Simulation summary

Formula & Case & Functional & Remark & Result \\
\hline
the gas-phase protolysis Rh(EtCp)(CO)2 + HI → RhI(CO)2 + EtCpH & EtCpH: 1-ethylcyclopentadiene & PBE0-D3(BJ)//ωB97X-D3(BJ) & the same calculation in ωB97M-V missed its lab check on transition metals' reaction enthalpies & enthalpy change of the reaction at 298 K 65.8 kJ/mol \\
gas-phase reaction RhF6 → RhF4 + F2 & - & ωB97M(2)//PBE0-D3(BJ) & not checked against measurements & reaction enthalpy Δ_rH at T = 298 K 198.3 kJ/mol \\
gas-phase reaction Ni(CH2CHCH2)2 + N2H4 → Ni(CH2CHCH2)(NH2NH) + CH3CHCH2 & - & PBE0-D3(BJ)//ωB97X-D3(BJ) & the same calculation in ωB97M-V missed its lab check on transition metals' reaction enthalpies & enthalpy change of the reaction at 298 K 14.9 kJ/mol \\
gas-phase reaction Al(CH3CH(CH2)CH3)2(iPr-amd) → Al(CH3CH(CH2)CH3)(iPr-amd)(CH3) + CH3CHCH2 & iPr-amd: N,N'-diisopropylacetamidinate & r2SCAN-D4//PBE0-D3(BJ) & not checked against measurements & reaction enthalpy Δ_rH at T = 298 K 79.5 kJ/mol \\